Simulation summary

formula  system  method  remark  log10 of the reactive sticking coefficient at 300 °C, neglecting site blocking by the layer
HCOOH(ads) → HCOO(ads) + H(ads) on Me-amd-precovered (3.1 nm⁻²) Ru(0001)  1.59 nm² cell, Me-amd: N,N'-dimethylacetamidinate  harmonic transition-state theory on r2SCAN+rVV10//rev-vdW-DF2  the same calculation in rev-vdW-DF2 missed its lab check on clean surfaces' barriers; any barrier to entering the layer is left out  0.0